First-principles data

- ordered BaLaSi₁.₅Ge₀.₅ (Cm, No. 8): MS-B86bl (remark: doubtful: it includes the strain energy of another functional's geometry) energy of mixing from BaLaSi2 and BaLaGe2 in the Cmcm structure 5.829 meV/atom